* bare Mo(110), surface Mo atom (bonded to 10 Mo, and to O of the adsorbate; level with the adsorbate-free surface's top heavy atom; one of 3 alike) beside intact adsorbed EtCOOH, coverage 0.89 per nm²: r2SCAN+rVV10 length of the shortest molybdenum–molybdenum bond 2.63 angstrom, max. Mo-Mo bond distance 3.17 angstrom, interatomic distance of the Mo-O bond (substrate to adsorbate) 2.18 angstrom